Calculated properties

compound  space group  theory  remark  theoretical band gap E$_g$ [eV]  experimental value
orthorhombic B$_4$FeLu  Pbam, No. 55  r2SCAN meta-GGA  -  0.0  -
orthorhombic CaO$_6$V$_2$  Pbcn, No. 60  HSE06 hybrid DFT  -  3.9  -
cubic NTm  Fm$\bar{3}$m, No. 225  HSE06 hybrid DFT  4f levels left out  1.0  -
Rb2LiSb  Cmcm  HSE06 hybrid DFT  -  1.4  -
cubic BaO$_3$Sn  -  an optimally tuned hybrid with spin-orbit coupling  -  3.1  band gap = 3.1 eV (perovskite)
orthorhombic HfO$_4$Sn  Cmmm, No. 65  HSE06 hybrid DFT  -  4.1  -
monoclinic LiO$_2$Y  -  HSE06 hybrid DFT  -  5.8  -
SrPaCl6  R-3  r2SCAN+rVV10  -  1.3  -
Cu2MgIn2S5  Cm  r2SCAN meta-GGA  -  0.4  -
permingeatite (Cu$_3$SbSe$_4$)  -  r2SCAN meta-GGA  -  0.0  band gap = 0.3 eV (direct, approximate)
cubic Cl$_6$K$_2$Te  Fm$\bar{3}$m, No. 225  r2SCAN+rVV10  -  2.6  -
monoclinic F$_5$GaMg  C2/c, No. 15  r2SCAN+rVV10  -  6.7  -
Na2InCl5  Cmcm  HSE06 hybrid DFT  -  4.2  -
Sn2SeS  P21/m  G0W0 with spin-orbit coupling  -  1.2  -
ilmenite-type NaNbO$_3$  R$\bar{3}$, No. 148  HSE06 hybrid DFT  -  5.7  NaNbO3 (Pbcm): band gap = 3.4 eV (approximate typical value)
monoclinic AgBi$_5$Nb$_4$O$_{18}$  Cm, No. 8  HSE06 hybrid DFT  -  3.5  -